tetragonal LaIr2Ga2 (I4/mmm, tetragonal)
functional: DFT-LDA
near-Fermi-level density of states (DOS, window half-width ≈ 0.2 eV): 0.453 states/eV per atom

monoclinic WMo2STe3Se2 (Cm, monoclinic)
functional: HSE06 hybrid DFT
calculated band-gap energy: 1.38 eV

trigonal Ge2P2Te5 (P-3m1, trigonal)
functional: BEEF-vdW
remark: without LO-TO splitting
highest-frequency Γ mode without LO–TO splitting: 252 cm⁻¹

NbWS2Te2 (P-6m2)
functional: r²SCAN+rVV10
formation energy per atom: -0.68 eV/atom